Calculated properties

HSE06 predicts that Ti6CN2O3 (space group P-1) has a DOS within ~0.4 eV of EF of 0.323 states/eV per atom. r²SCAN+rVV10 predicts that a neutral interstitial He atom (He_i) in Zr4PN2 (space group Cmcm) (28-atom cell, from the pure elements) (remark: doubtful: it includes the strain energy of another functional's geometry) has a formation enthalpy of 2.81 eV. r2SCAN gives NbAu2 (space group P6/mmm) a DOS within ~0.4 eV of EF of 0.341 states/eV per atom. N12 gives Ga2MnO4 (space group C2/m) (remark: not the ground state) a max. atomic spin moment ms of 4.430 Bohr magnetons. Experiment gives Ga2MnO4 (cubic, Fd-3m) an ordered moment of 3.6 μB (for Mn, 4.2 K). HSE06 predicts that AlNi2V (space group Fm-3m) has a DOS within ~0.2 eV of EF of 0.449 states/eV per atom and an average vF of 4.383 10⁵ m/s. HSE06 gives ilmenite-type ZnSiO3 (space group R-3) a theoretical E_gap of 5.89 eV. r2SCAN gives a neutral Cu-on-Au antisite (Cu_Au) (site 1 of 2) in CuAu3Ba2 (space group Fmmm) (36-atom cell, from the pure elements) a formation enthalpy of 1.24 eV. PBEsol gives the (100) face of AlGa4Sb5 (space group I-4) (19.4 Å film) a mean nearest-neighbour distance of 2.660 Å, a slab thickness between the outermost nuclei of 18.25 Å and a smallest interatomic separation of 2.622 Å. OFR2 predicts that Co5Si3 (space group P63/mcm) has a DOS within ~0.4 eV of EF of 0.838 states/eV per atom, a spin polarization around the Fermi energy of -55.97 % and a max. atomic spin moment ms of 0.928 Bohr magnetons. HSE06 gives a neutral S vacancy (site 1 of 3) in MgCd3S3Se (space group P3m1) (32-atom cell, from the pure elements) (remark: doubtful: it includes the strain energy of another functional's geometry) a formation enthalpy of 3.86 eV. r2SCAN predicts that the (10-10) face of Ni2YMgSi2 (space group P-3m1) (13.9 Å film) has a mean nearest-neighbour distance of 2.450 Å, a slab thickness between the outermost nuclei of 12.70 Å and a smallest interatomic separation of 2.193 Å. HSE03 gives the (110) surface of Zr2Ag3 (space group I4/mmm) (9.5 Å film) a theoretical E_gap of 0.00 eV. PBEsol gives a (100) film of SrCuZnGe2 (about 9 Å thick (on the ordered crystal's own axes), with Cd for the outermost Zn) a workfunction of 3.86 eV. PBEsol+SOC gives the (110) surface of Ca2Cr3O8 (space group C2/m) (5.1 Å film) a surface energy per unit area of 0.69 J/m². HSE06 gives Ba substituting for Cs in Cs2CaCd2Te4 (space group P-1) (1 in 8) a theoretical largest energy gap near the Fermi level of 2.067 eV and a theoretical gap between the highest occupied and lowest unoccupied levels of 0.000 eV. PBEsol+D3(BJ) gives substitutional Te on the Cu site (Te_Cu) (site 1 of 2) in enargite-type Cu3PS4 (1 in 12) a net spin magnetic moment per cell of 1 Bohr magnetons and a max. atomic spin moment ms of 0.240 Bohr magnetons.